copper (Cu) (Fm$\bar{3}$m), Ga impurity on the (100) surface, unreconstructed, with the step along [011], on the vicinal (9 -1 1) surface with terraces 11.4 Å wide, one Ga per 7.6 Å of step by GGA-PBEsol (remark: the same calculation in r2SCAN+rVV10 missed its lab check) → step-edge binding energy E$_b$ (most favourable terrace site to most favourable step site, positive for attraction to the step) 0.06 eV, change in step energy per unit length on moving Ga from the terrace to the step -8 meV/Å, log10 of the step-to-terrace site occupancy ratio (most stable site of each, dilute Boltzmann estimate at 25 °C) 1.1, log10 of the step-to-terrace site occupancy ratio (most stable site of each, dilute Boltzmann estimate at 200 °C) 0.7, log10 of the step-to-terrace site occupancy ratio (most stable site of each, dilute Boltzmann estimate at 400 °C) 0.5
metallic rhodium (Rh) (Fm$\bar{3}$m), adsorbed H* on the (111) facet, unreconstructed, with the B step (close-packed, with a triangular microfacet), on the vicinal (332) surface with terraces 12.3 Å wide, one H per 8.0 Å of step by r²SCAN+rVV10 on rescaled PBEsol geometries (remark: this method missed its lab check; run without spin, though the metal is nearly magnetic; the binding is too near zero to tell its sign) → step-edge binding energy E$_b$ (most favourable terrace site to most favourable step site, positive for attraction to the step) 0.03 eV, change in step energy per unit length on moving H from the terrace to the step -4 meV/Å, log10 of the step-to-terrace site occupancy ratio (most stable site of each, dilute Boltzmann estimate at 25 °C) 0.5, log10 of the step-to-terrace site occupancy ratio (most stable site of each, dilute Boltzmann estimate at 200 °C) 0.3, log10 of the step-to-terrace site occupancy ratio (most stable site of each, dilute Boltzmann estimate at 400 °C) 0.2